When Ru₁₁TcO₄₇Br [#1] is calculated with optB86b-vdW, the average volume per atom is 16.1 Å^3/atom.